| crystal | symmetry | system | method | remark | work function φ [eV] |
|---|---|---|---|---|---|
| Mg2InBi | Pmmn | (100) surface, 13.3 Å film | vdW-DF3-opt1 | doubtful: the cells may differ in a second way, such as a distortion that only some of them made, so their differences needn't come from the stated change | 3.99 |
| Fe$_3$Pt$_2$Pd | - | thin (101)-oriented layer, about 10 Å thick ({301} on the underlying tetragonal axes), with Mn for the outermost Pt | r2SCAN | - | 4.22 |
| AgMnSe$_2$ | P-3m1 | (11-20) face, 7.5 Å film | r2SCAN | - | 5.35 |
| Ni$_2$InGa$_2$ | - | thin (10-10)-oriented layer, about 11 Å thick (on the ordered crystal's own axes), with Al for the outermost Ga | HSE06 | doubtful | 4.72 |
| La$_3$Ni$_2$Ge$_2$ | Immm | (010) face, 8.6 Å film | LDA | - | 2.72 |
| Hf2ZnC | R-3m | (11-20) surface, 6.5 Å film | PBEsol | - | 3.33 |
| Ti$_4$Pd | I4/mmm | (001) face, 8.5 Å film | MS-PBEl | - | 3.18 |
| TiWN | I41md | (110) surface, 7.4 Å film | LDA | - | 3.90 |
| Rh$_2$AsBi | P2$_1$/c | (100) face, 7.6 Å film | PBEsol | - | 4.35 |
| Ta$_2$WN$_3$ | P-6m2 | (11-20) face, 8.7 Å film | r2SCAN | - | 4.69 |
| BaCaPt | P4/nmm | (100) surface, 7.1 Å film | r²SCAN+rVV10 | - | 2.64 |
| TaNbVW | - | thin (110)-oriented layer, about 11 Å thick, with Hf for the outermost Nb | rev-vdW-DF2 | - | 4.74 |
| TaWGe$_2$Si$_2$ | P4/mmm | (110) face, 6.9 Å film | PBEsol | - | 4.37 |
| CaLaInGa | F-43m | (110) surface, 10.7 Å film | PBEsol | - | 3.17 |
| CaNiGa2 | Cmcm | (110) surface, 3.7 Å film | r2SCAN | - | 3.31 |
| CeAgPb | P6$_3$mc | (10-10) face, 8.4 Å film | r2SCAN | - | 4.39 |
| AuZnGe | F-43m | (110) face, 8.6 Å film | optPBE-vdW | - | 4.71 |
| SrAg$_2$GeSi | I4mm | (100) face, 4.4 Å film | LDA | - | 3.60 |
| NbPd | - | (101) film, about 9 Å thick ({111} on the underlying cubic axes), with Cd for the outermost Nb | PBEsol | - | 4.37 |
| TaW5 | C2/m | (100) surface, 19.0 Å film | HSE12s | - | 4.08 |
| Y$_2$Ni$_3$Cu | P6$_3$/mmc | (10-10) face, 13.2 Å film | N12 | - | 2.73 |
| Pt$_4$NiAu | P4/mmm | (101) face, 10.7 Å film | PBEsol | - | 5.26 |
| HfTaAu | P4/nmm | (100) face, 10.3 Å film | PBEsol | - | 3.96 |
| Zr$_2$Ta$_3$Ge$_4$ | P2$_1$/c | (010) face, 6.9 Å film | HSE06 | - | 3.67 |
| Ti2Cr2C3N | R-3m | (11-20) surface, 5.9 Å film | r2SCAN | - | 4.00 |
| SnGe | P6$_3$/mmc | (0001) face, 21.2 Å film, hydrogen-capped | LDA | doubtful | 4.52 |
| Pd$_2$InSb | P2$_1$/c | (001) face, 15.4 Å film | HSE06 | - | 4.39 |
| CrMo$_2$CN$_2$ | P-6m2 | (11-20) face, 5.6 Å film | r2SCAN | - | 4.55 |
| Nb$_2$W$_3$Mo$_4$ | P-3m1 | (0001) face, 16.6 Å film | r2SCAN | - | 4.06 |
| La$_3$Bi$_7$ | - | thin (010)-oriented layer, about 13 Å thick | PBEsol | - | 3.51 |
| TaAu | - | thin (101)-oriented layer, about 12 Å thick ({111} on the underlying cubic axes), with V for the outermost Ta | r2SCAN | doubtful | 4.38 |
| Hf$_4$NiSn | P4/mcc | (101) face, 6.3 Å film | PBEsol | - | 3.84 |